Calculated properties

Calculations on MgSeO3·H2O (Pmn21) with r2SCAN+rVV10 yield a volumetric mass density of 2.95 g/cm³, an E_compound − E_competing phases of 16 meV per atom and a cohesive energy per atom of 4.12 eV atom⁻¹.

With r2SCAN+U, we obtain for MnRuBr6 (P-31m) a volume per atom of 30.9 Å3/atom.

Calculations on CsCaI3 (P63/mmc) with r2SCAN+rVV10 yield a volume per atom of 45.5 Å3/atom.

Calculations on Rb2Mn7S8 (C222) with PBE yield a maximum local magnetic moment of 3.80 Bohr magnetons and a spontaneous magnetization of 0.45 T.

With PBE, we obtain for MnSO4 (I41/amd) a ΔE_f of -1.33 eV atom⁻¹. Experiment gives MnSO4 (orthorhombic, Cmcm) a formation enthalpy of -1065.2 kJ/mol.

Calculations on LiYSe2 (R-3m) with HSE06 yield a calculated direct band gap of 3.64 eV, a volumetric mass density of 4.58 g/cm³ and an E_compound − E_competing phases of -45 meV per atom.

Calculations on BaAs2P (C2/m) with r2SCAN+rVV10 yield a volume per atom of 26.7 Å3/atom.

Calculations on Na7Ge2SbO10 (C2/m) with r2SCAN yield a ΔE_f of -1.82 eV atom⁻¹.